Simulation summary

[TASK] substitutional C on the Si site with added H near the SiO₂/4H-SiC{0001} interface, 6.4 Å deep in 4H-SiC, interface 2, C-face (0001̄) 4H-SiC/SiO₂ (remark: one site in one model; the passivant doesn't stay bonded at the defect; the same calculation in HSE06 missed its lab check): transition level above valence band of 4H-SiC (+1/0) = 1.28 eV, transition level above valence band of 4H-SiC (0/-1) = 2.41 eV